monoclinic Bi1 Lu1 O6 Sr2 in C2/m, monoclinic by GGA-PBEsol (remark: doubtful) => directionally averaged hole effective mass (harmonic mean) 1.316 m0